LuThRh [Pnma] by DFT (r2SCAN) => formation energy per atom -0.7 eV per atom
BiMnO3 [C2/c] by r²SCAN+rVV10 => theoretical density 8.62 g/cc, cohesive energy E$_{c}$ 4.66 eV per atom, N(E$_{F}$) 0.04 per eV per atom; vs experiment: BiMnO3 (perovskite): density = 8.43 g/cm³ (from unit-cell volume)